Hg2Cd4S3Se3 (P3m1), lattice fixed to that of Hg2Zn4S3Se3 by r2SCAN+D4 => calculated band-gap energy 0.6 eV
Si2Al3 (R-3m), on the lattice of Ga2Al3 by HSE => calculated band-gap energy 0.0 eV
Ta2CrMn3 (R-3m) by vdW-DF2 => calculated band-gap energy 0.0 eV
GeZr2O6 (Cm) by r²SCAN => calculated band-gap energy 3.2 eV
Na2Al2STeSe2 (C2), lattice fixed to that of Ag2Al2STeSe2 by GGA-PBEsol => calculated band-gap energy 2.6 eV
NaKZnS2 (P3m1) by r2SCAN0 => calculated band-gap energy 2.2 eV
VPd7 (I4/mmm), uniaxial strain ∥ [110]: -1% by r²SCAN => calculated band-gap energy 0.0 eV
NaScBi2O6 (R3), -1.5% (0001) biaxial strain by HSE => calculated band-gap energy 1.9 eV
dititanium carbide (P-3m1) by OFR2 => calculated band-gap energy 0.0 eV
barium tritelluride (P-421m) by HSEsol+SOC => calculated band-gap energy 1.0 eV
ordered In0.5Al0.5N (P3m1), +1% equibiaxial strain in (11-20), other strain components zero by GW (G0W0 from r2SCAN) => calculated band-gap energy 2.0 eV; vs lab value: In0.5Al0.5N (alloy, wurtzite, P63mc): optical gap 2.56 eV (film, sputtered on sapphire, degenerate n-type 10^20-10^21 cm-3, Burstein-Moss shifted)
In3GaAs2Sb2 (Pmm2) by HISS => calculated band-gap energy 0.3 eV